Simulation summary

At the MACE-MPA-0 (machine-learned potential) level, a (100) slab of Zn4MgS5 in I-4 (film thickness 17.1 Å) shows a surface energy per unit area of 0.8 J/m².
At the PBE level, Ge-site Sn (Sn_Ge) in Co4GeSi3 in R3 (on 1 of 4 sublattice sites) shows a substitution energy of 1.3 eV.
At the PBEsol level, a neutral vacant Zn site (Va_Zn) (site 4 of 4) in Zn4MgS4Se in Cm (30 atoms per supercell) shows an average outward breathing displacement of the defect's nearest neighbours of -0.022 angstrom and a maximum atomic displacement in the host lattice of 0.111 angstrom.
According to PBE, VTiSr2O6 in P4/mmm has an electronic DOS in a window of about ±0.4 eV centered on the Fermi energy of 0.237 states/eV per atom and a spin polarization near the Fermi level of 66.54 %.